DFT results

| compound | case | functional | work function [eV] |
|---|---|---|---|
| WNbSe₄ | sheet | GGA-PBE | 5.3 |